First-principles data

| compound | space group | system | theory | result | observed |
|---|---|---|---|---|---|
| rhombohedral Sc3InO6 | R-3, rhombohedral | - | r2SCAN | crystallographic density D_x 4.68 g/cm³; cohesion energy 6.45 eV/atom | - |
| O3-Na3Ni2SbO6 | - | - | r2SCAN | crystallographic density D_x 5.19 g/cm³; energy relative to the most stable decomposition products -45 meV per atom; cohesion energy 4.33 eV/atom | - |
| ZrP2O7 | Pa-3 | - | r2SCAN | crystallographic density D_x 2.90 g/cm³; energy relative to the most stable decomposition products 18 meV per atom; cohesion energy 6.08 eV/atom | density = 3.135 g/cm³ (cubic) |
| trigonal Na2Ba6Nb2O9(PO4)2 | P-3m1, trigonal | - | r2SCAN | crystallographic density D_x 5.40 g/cm³; energy relative to the most stable decomposition products -27 meV per atom; cohesion energy 5.89 eV/atom | - |
| hexagonal Sc3GaN2 | P63/mmc, hexagonal | - | r2SCAN+rVV10 | crystallographic density D_x 4.55 g/cm³; energy relative to the most stable decomposition products 41 meV per atom; cohesion energy 5.91 eV/atom; density of states at the Fermi level 0.32 per eV per atom | - |
| monoclinic Sc5O2 | C2/c, monoclinic | - | r2SCAN+rVV10 | crystallographic density D_x 3.67 g/cm³; energy relative to the most stable decomposition products 47 meV per atom; cohesion energy 5.65 eV/atom; density of states at the Fermi level 0.17 per eV per atom | - |
| MnAl3 | I4/mmm | no spin | r2SCAN | crystallographic density D_x 4.16 g/cm³; cohesion energy 3.52 eV/atom; density of states at the Fermi level 1.255 per eV per atom | MnAl3 (phase not stated): density = 3.896 g/cm³ (X-ray) |
| Au6Hg5 | P63/mcm | - | r2SCAN | crystallographic density D_x 16.20 g/cm³; energy relative to the most stable decomposition products 13 meV per atom; cohesion energy 2.09 eV/atom; density of states at the Fermi level 0.23 per eV per atom | density = 16.67 g/cm³ (hexagonal, X-ray density) |
| Cu2ZnSnS4 | I-4 | - | r2SCAN+rVV10 | crystallographic density D_x 4.66 g/cm³; energy relative to the most stable decomposition products 4 meV per atom; cohesion energy 3.79 eV/atom | density = 4.56 g/cm³ (kesterite) |
| Au2Sb3 | R-3m | - | r2SCAN+rVV10 | crystallographic density D_x 10.54 g/cm³; energy relative to the most stable decomposition products 35 meV per atom; cohesion energy 3.22 eV/atom; density of states at the Fermi level 0.50 per eV per atom | - |
| orthorhombic Fe5Pt6Ge | Immm, orthorhombic | - | r2SCAN | crystallographic density D_x 14.95 g/cm³; energy relative to the most stable decomposition products 36 meV per atom; cohesion energy 5.43 eV/atom; density of states at the Fermi level 0.56 per eV per atom | - |
| tetragonal Ni4Cu3 | I4/mmm, tetragonal | - | r2SCAN | crystallographic density D_x 9.26 g/cm³; energy relative to the most stable decomposition products 36 meV per atom; cohesion energy 4.29 eV/atom; density of states at the Fermi level 0.68 per eV per atom | - |
| monoclinic Ca2InTaO6 | P21/c, monoclinic | - | r2SCAN | crystallographic density D_x 6.28 g/cm³; energy relative to the most stable decomposition products -12 meV per atom; cohesion energy 6.14 eV/atom | - |
| triclinic La4NiMnTi2O12 | P-1, triclinic | - | r2SCAN+U | crystallographic density D_x 6.36 g/cm³; energy relative to the most stable decomposition products 3 meV per atom | - |
| triclinic Y11AuF36 | P1, triclinic | - | r2SCAN | crystallographic density D_x 5.52 g/cm³; energy relative to the most stable decomposition products 62 meV per atom; cohesion energy 5.82 eV/atom | - |
| Mg2Si | Pnma | - | r2SCAN | crystallographic density D_x 2.17 g/cm³; energy relative to the most stable decomposition products 89 meV per atom; cohesion energy 2.81 eV/atom; density of states at the Fermi level 0.12 per eV per atom | Mg2Si (Fm-3m): density = 1.94 g/cm³ (300 K) |
| La2Ir3Sn5 | Ibam | - | r2SCAN | crystallographic density D_x 10.53 g/cm³; energy relative to the most stable decomposition products 15 meV per atom; cohesion energy 5.23 eV/atom; density of states at the Fermi level 0.45 per eV per atom | - |
| rhombohedral K3Cu3P2 | R-3m, rhombohedral | - | r2SCAN+rVV10 | crystallographic density D_x 3.40 g/cm³; energy relative to the most stable decomposition products -40 meV per atom; cohesion energy 3.18 eV/atom | - |
| monoclinic Sc8C2N3 | C2/m, monoclinic | - | r2SCAN | crystallographic density D_x 3.61 g/cm³; energy relative to the most stable decomposition products 23 meV per atom; cohesion energy 6.01 eV/atom; density of states at the Fermi level 0.31 per eV per atom | - |
| Sr16Ni15FeO48 | Cm | - | r2SCANh | crystallographic density D_x 5.39 g/cm³; energy relative to the most stable decomposition products 6 meV per atom | - |
| rhombohedral Mn2FeWO6 | R3, rhombohedral | - | r2SCAN | crystallographic density D_x 6.72 g/cm³; energy relative to the most stable decomposition products 79 meV per atom; cohesion energy 5.59 eV/atom | - |
| Cr3Si-type Mo3Si | - | - | r2SCAN | crystallographic density D_x 9.00 g/cm³; cohesion energy 5.72 eV/atom; density of states at the Fermi level 0.437 per eV per atom | density = 8.97 g/cm³ (A15, X-ray) |
| tetragonal Eu4Sb2O | I4/mmm, tetragonal | - | r2SCAN+rVV10 | crystallographic density D_x 7.35 g/cm³; energy relative to the most stable decomposition products -43 meV per atom; cohesion energy 4.42 eV/atom; density of states at the Fermi level 0.08 per eV per atom | - |
| Nb6OsPd | I4/mmm | - | r2SCAN | crystallographic density D_x 10.46 g/cm³; energy relative to the most stable decomposition products 67 meV per atom; cohesion energy 6.54 eV/atom; density of states at the Fermi level 0.76 per eV per atom | - |
| tetragonal PrMnGe | P4/nmm, tetragonal | - | r2SCAN | crystallographic density D_x 6.72 g/cm³; energy relative to the most stable decomposition products -30 meV per atom; density of states at the Fermi level 0.06 per eV per atom | - |
| orthorhombic Er2Cu3Si | Pmm2, orthorhombic | - | r2SCAN | crystallographic density D_x 8.71 g/cm³; energy relative to the most stable decomposition products 47 meV per atom; density of states at the Fermi level 0.51 per eV per atom | - |
| Mg8Hg16CSe16S8 | P1 | no spin | r2SCAN+rVV10 | crystallographic density D_x 6.43 g/cm³; cohesion energy 2.61 eV/atom | - |
| cubic Cu64F | F-43m, cubic | treated as non-magnetic | r2SCAN | crystallographic density D_x 9.06 g/cm³; cohesion energy 3.85 eV/atom; density of states at the Fermi level 0.243 per eV per atom | - |
| monoclinic Sr5PdNb36O96 | Pm, monoclinic | - | r2SCAN | crystallographic density D_x 5.01 g/cm³; energy relative to the most stable decomposition products 22 meV per atom; cohesion energy 6.66 eV/atom | - |
| rhombohedral Ba2Sr(PO4)2 | R-3m, rhombohedral | - | r2SCAN | crystallographic density D_x 4.97 g/cm³; energy relative to the most stable decomposition products 9 meV per atom; cohesion energy 5.87 eV/atom | - |
| rhombohedral MgSnF6 | R-3, rhombohedral | - | r2SCAN | crystallographic density D_x 3.98 g/cm³; energy relative to the most stable decomposition products -94 meV per atom; cohesion energy 4.45 eV/atom | - |
| orthorhombic Hf3AsN | Cmcm, orthorhombic | - | r2SCAN | crystallographic density D_x 12.97 g/cm³; energy relative to the most stable decomposition products -18 meV per atom; cohesion energy 6.68 eV/atom; density of states at the Fermi level 0.28 per eV per atom | - |